Q: What does r2SCAN give for Ni5Zn (space group No. 65)?
A: The bulk modulus is 198 GPa.

Q: What does r2SCAN+U give for gamma-cobalt(II) metavanadate?
A: The bulk modulus is 100 GPa.

Task: estimate the r2SCAN result for MoRh3Ga2 (space group No. 123).
Answer: bulk modulus 240 GPa

Q: What does r2SCAN+rVV10 give for Hg2SnSe4 (space group I-4)?
A: The bulk modulus is 35 GPa.

Q: What does r2SCAN give for Zr5CN4 (space group No. 166)?
A: The bulk modulus is 255 GPa.

Task: estimate the r2SCAN result for Mg3Pd2Ag3 (space group No. 189).
Answer: bulk modulus 86 GPa

Task: estimate the r2SCAN result for BaAg2F4 (space group I41/a).
Answer: bulk modulus 41 GPa

Q: What does r2SCAN give for Sc2Ti2O5Se2 (space group I4/mmm)?
A: The bulk modulus is 46 GPa.

Task: estimate the r2SCAN result for Y2AgIn3 (space group No. 156).
Answer: bulk modulus 67 GPa

Task: estimate the r2SCAN+rVV10 result for Ag2ZnSnTe3S (space group Cm).
Answer: bulk modulus 50 GPa

Task: estimate the r2SCAN+rVV10 result for TlMgInCl6 (space group P-31c).
Answer: bulk modulus 23 GPa

Q: What does r2SCAN give for MgIr4ZnGa2 (space group No. 123)?
A: The bulk modulus is 225 GPa.

Task: estimate the r2SCAN result for Ti2CuB2 (space group Cmmm).
Answer: bulk modulus 196 GPa

Q: What does r2SCAN give for ZrCrAs2 (space group No. 164)?
A: The bulk modulus is 106 GPa.

Q: What does r2SCAN give for YCu4Al8 (space group No. 139)?
A: The bulk modulus is 114 GPa.

Task: estimate the r2SCAN result for L21 Mn2VSi.
Answer: bulk modulus 255 GPa

Task: estimate the r2SCAN result for Pd7Al3 (space group No. 12).
Answer: bulk modulus 175 GPa

Task: estimate the r2SCAN result for Zn2AlCr3Se8 (space group No. 166).
Answer: bulk modulus 77 GPa

Q: What does r2SCAN give for HfPd8 (space group No. 139)?
A: The bulk modulus is 186 GPa.

Q: What does r2SCAN give for Sc3Fe8Zn (space group R3m)?
A: The bulk modulus is 120 GPa.

Task: estimate the r2SCAN result for Cu2OCl2 (space group Fddd).
Answer: bulk modulus 41 GPa

Q: What does r2SCAN give for SrPt4Ga6 (space group No. 187)?
A: The bulk modulus is 132 GPa.

Q: What does r2SCAN+rVV10 give for MnTiTe4 (space group No. 164)?
A: The bulk modulus is 31 GPa.

Task: estimate the r2SCAN+U result for CuMg5Ni2O8 (space group P4/mmm).
Answer: bulk modulus 181 GPa